First-principles data

1. N on O's site near the interface of amorphous HfO2 on amorphous InGaZn4O7, 6.5 Å into the amorphous InGaZn4O7 from interface 2, at a site bonded to 1 Ga + 1 In + 2 Zn: r²SCAN (remark: one site in one model; a metastable level in HSE06; the glass itself may hold the carrier; the same calculation in HSE06 missed its lab check) (0/-1) charge transition level above the VBM of amorphous InGaZn4O7 0.72 eV
2. near-interfacial V_O defect with one N atom added, a-Al2O3 on a-InGaZn4O7, 1.0 Å into the amorphous InGaZn4O7 from interface 1: TASK (remark: one site in one model; a metastable level in HSE06; the glass itself may hold the carrier; includes a wider rearrangement of the stack; the same calculation in HSE06 missed its lab check) (+3/+2) charge transition level above the VBM of amorphous InGaZn4O7 0.47 eV